Computed values

A surface Ru atom (bonded to 9 Ru, and to Cl of the adsorbate; 1.2 Å below the adsorbate-free surface's top heavy atom; one of 3 alike) beside reacted WOCl4 (split into Cl3OW (on O and Ru) and Cl (on Ru)) on Ru(0001) surface with a 1/4 ML p(2×2) oxygen adlayer in hcp hollow sites (surface coverage 0.99 nm⁻²) was studied in r2SCAN+rVV10 (remark: other products may be lower), where its shortest bond length Ru-Ru equals 2.58 Å, its longest bond length Ru-Ru equals 2.72 Å and its bond length Ru-Cl (to the adsorbate) equals 2.47 Å.